{"compound": "Pa-3 MgSe2(100) on F-43m YNiBi(100)", "method": "r²SCAN+rVV10 with HSE06 band edges", "valence band offset ΔEv (positive if lower in YNiBi) [eV]": -1.48, "conduction band offset ΔEc (positive if lower in YNiBi) [eV]": 0.97}
{"compound": "film of cubic GaP(110) on tetragonal AlInP₂(112) [zincblende (110)], fit 2", "method": "HSE", "remark": "not checked against measurements", "valence band offset ΔEv (positive if lower in AlInP₂) [eV]": 0.09, "conduction band offset ΔEc (positive if lower in AlInP₂) [eV]": 0.12}
{"compound": "P-4m2 Si3Ge(112) [diamond structure (110)] on P63/mmc MoS2(0001)", "method": "r²SCAN+rVV10 with HSE06 band edges", "valence band offset ΔEv (positive if lower in MoS₂) [eV]": 0.22, "conduction band offset ΔEc (positive if lower in MoS₂) [eV]": -0.40}
{"compound": "film of rhombohedral Ga₃PO₇(112̄0) on cubic Si(111)", "method": "r²SCAN+rVV10 with HSE06 band edges", "valence band offset ΔEv (positive if lower in Si) [eV]": -3.22, "conduction band offset ΔEc (positive if lower in Si) [eV]": 1.13}
{"compound": "film of SiO₂(100) [I4̄2d] on orthorhombic SrV₂O₆(001)", "method": "r²SCAN+rVV10 with HSE06 band edges", "valence band offset ΔEv (positive if lower in SrV₂O₆) [eV]": -0.94, "conduction band offset ΔEc (positive if lower in SrV₂O₆) [eV]": 2.68}
{"compound": "film of cubic BaF₂(110) on cubic InP(110)", "method": "r²SCAN+rVV10 with HSE06 band edges", "valence band offset ΔEv (positive if lower in InP) [eV]": -5.31, "conduction band offset ΔEc (positive if lower in InP) [eV]": 2.14}
{"compound": "film of cubic BaTe(100) on trigonal Pd₃P₂S₈(0001)", "method": "r²SCAN+rVV10 with HSE06 band edges", "valence band offset ΔEv (positive if lower in Pd₃P₂S₈) [eV]": 2.10, "conduction band offset ΔEc (positive if lower in Pd₃P₂S₈) [eV]": 1.62}
{"compound": "film of cubic ZnS(100) on tetragonal ZnGeP₂(100), fit 2", "method": "r²SCAN+rVV10 with HSE06 band edges", "remark": "not checked against measurements", "valence band offset ΔEv (positive if lower in ZnGeP₂) [eV]": -0.80, "conduction band offset ΔEc (positive if lower in ZnGeP₂) [eV]": 0.74}
{"compound": "film of trigonal La₂O₂S(011̄1) on orthorhombic Cu₂CdGeS₄(010)", "method": "r²SCAN+rVV10 with HSE06 band edges", "valence band offset ΔEv (positive if lower in Cu₂CdGeS₄) [eV]": -0.59, "conduction band offset ΔEc (positive if lower in Cu₂CdGeS₄) [eV]": 1.80}
{"compound": "film of cubic Mg₃P₂(110) on trigonal Ge₃N₄(101̄0)", "method": "r²SCAN+rVV10 with HSE06 band edges", "valence band offset ΔEv (positive if lower in Ge₃N₄) [eV]": 1.19, "conduction band offset ΔEc (positive if lower in Ge₃N₄) [eV]": -0.40}
{"compound": "film of tetragonal ZnSnSb₂(100) on cubic GaSb(100), fit 2", "method": "r²SCAN+rVV10", "remark": "not checked against measurements", "valence band offset ΔEv (positive if lower in GaSb) [eV]": 0.11, "conduction band offset ΔEc (positive if lower in GaSb) [eV]": -0.13}
{"compound": "P63/mmc AgCoO2(0001) on Pbca HfO2(011)", "method": "r²SCAN+rVV10 with HSE06 band edges", "valence band offset ΔEv (positive if lower in HfO₂) [eV]": 3.10, "conduction band offset ΔEc (positive if lower in HfO₂) [eV]": -0.11}